## palladium(II) metaarsenate (PdAs2O6) in P-31m, No. 162, (11-20) slab, 7.4-Å-thick slab
GGA-PBEsol results
remark: doubtful: the cells may differ in a second way, such as a distortion that only some of them made, so their differences needn't come from the stated change
surface energy: 0.97 J/m²

## Al5PAsSb3(100) surface in Imm2, No. 44, 8.4-Å-thick slab
GGA-PBEsol results
theoretical band gap: 0.55 eV

## BeCd3S4 in P-43m, No. 215, Sb_S defect, sublattice concentration 1/16
HSE results
theoretical widest gap near the Fermi level: 1.210 eV
theoretical gap between filled and empty levels: 0.113 eV
net spin moment of the cell: 1 μB
largest spin moment on one atom: 0.393 μB

## Co3AgCu3 in I4mm, Li substituting for Cu (next to 4 Co and 8 Cu), 1 in 15
r²SCAN+rVV10 results
density of states within about 0.4 eV of the Fermi level: 0.520 states/eV per atom
spin polarisation near the Fermi level: -50.05 %
net spin moment of the cell: 27.64 μB
largest spin moment on one atom: 1.953 μB